Calculated properties

formula & space group & functional & result & lab value \\
\hline
Ba3LaRuIrO9 & P63mc & r2SCAN & calculated minimum direct band gap 0.28 eV; calculated Eg^SOC 0.33 eV & - \\
orthorhombic Br₂ClPa & Imm2 & HSE06 & calculated minimum direct band gap 1.40 eV & - \\
triclinic AgO₄Se & P-1 & HSE06 & calculated minimum direct band gap 2.11 eV & - \\
NiAlTeO6 & P42nm & r2SCAN+U & calculated minimum direct band gap 0.65 eV; calculated Eg^SOC 0.58 eV & - \\
orthorhombic CuF₄KRb & Cmcm & r2SCAN+U & calculated minimum direct band gap 2.22 eV & - \\
orthorhombic Ba₃Br₂Si & Immm & HSE06 & calculated minimum direct band gap 0.27 eV; calculated Eg^SOC 0.21 eV; calculated direct band gap with SOC 0.27 eV & - \\
CuFeBr2Cl2 & P1 & r2SCAN+U+rVV10 & calculated minimum direct band gap 1.14 eV & - \\
monoclinic K₂HAsO₄·6H₂O & Cc & r2SCAN & calculated minimum direct band gap 5.13 eV & - \\
Ag2AlBO4 & I-4 & HSE06 & calculated minimum direct band gap 2.87 eV; calculated Eg^SOC 2.44 eV & - \\
Zn2GeSiAs4 & I-42m & HSE06 & calculated minimum direct band gap 0.56 eV; calculated Eg^SOC 0.34 eV; calculated direct band gap with SOC 0.46 eV & - \\
stannite-type CZTSe & - & HSE06 & calculated minimum direct band gap 0.61 eV; calculated Eg^SOC 0.53 eV; calculated direct band gap with SOC 0.53 eV & Cu2ZnSnSe4 (I-4): band gap = 1.04 eV; Cu2ZnSnSe4 (kesterite, I-4): band gap = 1.0 eV (approximate value) \\
orthorhombic Bi₆Cl₃FO₇ & Pnma & HSE06 & calculated minimum direct band gap 3.99 eV; calculated Eg^SOC 3.41 eV; calculated direct band gap with SOC 3.48 eV & - \\
monoclinic AlF₃H₆N₂ & C2/m & HSE06 & calculated minimum direct band gap 8.16 eV; calculated Eg^SOC 8.16 eV & - \\
half-Heusler CoSnTa & F-43m & r2SCAN & calculated minimum direct band gap 1.75 eV; calculated Eg^SOC 1.19 eV & - \\
hexagonal CsS₄Sc₂Tl & P-6m2 & HSE06 & calculated minimum direct band gap 3.00 eV; calculated Eg^SOC 1.97 eV; calculated direct band gap with SOC 2.98 eV & - \\
HgZnTe2 & I-42d & HSE06 & calculated minimum direct band gap 1.05 eV; calculated Eg^SOC 0.75 eV; calculated direct band gap with SOC 0.75 eV & - \\
tetragonal Cs₂F₄V & I4/mmm & HSE06 & calculated minimum direct band gap 3.68 eV & - \\
monoclinic C₇H₃ClN₄ & P2₁/c & r2SCAN+rVV10 & calculated minimum direct band gap 2.06 eV & - \\
triclinic O₆TaTiV₂ & P1 & HSE06 & calculated minimum direct band gap 2.23 eV; calculated Eg^SOC 2.02 eV & - \\
cubic potassium thioantimonate & I-43m & r2SCAN+rVV10 & calculated minimum direct band gap 2.67 eV; calculated Eg^SOC 2.62 eV & - \\
rhombohedral F₆FrTc & R-3m & HSE06 & calculated minimum direct band gap 1.99 eV & - \\
orthorhombic O₄PdY₂ & Pbca & r2SCAN & calculated minimum direct band gap 0.76 eV & - \\
tetragonal Ga₂PSb & I-42d & GW (G₀W₀@r2SCAN) & calculated minimum direct band gap 1.64 eV; renormalisation factor Z at the valence-band maximum 0.78; QP weight at the CBM 0.78; calculated Eg^SOC 1.54 eV; calculated direct band gap with SOC 1.54 eV & - \\
tetragonal AuCl₈Tl₅ & I-4 & r2SCAN+rVV10 & calculated minimum direct band gap 0.72 eV; calculated Eg^SOC 0.57 eV & - \\